DFT results

Compound	Symmetry	System	Theory	E_form [eV/atom]	observed
rhombohedral CaLaBiHfO6	R3	-	r2SCAN	-3.02	-
rock-salt LaN	-	spin-restricted	r2SCAN	-1.52	LaN (Fm-3m): formation enthalpy = -71.5 kcal/mol (298 K)
rhombohedral CoGa4	R-3m	-	r2SCAN	-0.07	-
monoclinic Si19C21	C2	-	r2SCAN	-0.21	-
hexagonal CrVN2	P-6m2	-	r2SCAN	-0.92	-
orthorhombic Mo2GaB2	Pmmn	-	PBEsol	-0.44	-
monoclinic Ca5Ga6O14	Cc	-	r2SCAN	-2.49	-
tetragonal MnNi8Zn3N3	P4/mmm	-	r2SCAN	-0.20	-
CoAsO4	P3121	-	r²SCAN+U	-1.23	-
monoclinic Cu2HgSiSe3S	Cm	-	r²SCAN+rVV10	-0.38	-
triclinic AlHf6Ge13O38(AsO4)	P1	-	r2SCAN	-2.35	-
triclinic AgHgCd2InTeS4	P1	-	r²SCAN+rVV10	-0.51	-
Ni2Si3P3	R-3	-	r2SCAN	-0.26	-
orthorhombic Mg3MoN4	Pmn21	-	r2SCAN	-1.01	-
monoclinic HfW8Al	C2/m	-	r2SCAN	0.02	-
monoclinic Ca2YAgHg2O6	P21/m	-	r²SCAN+rVV10	-2.12	-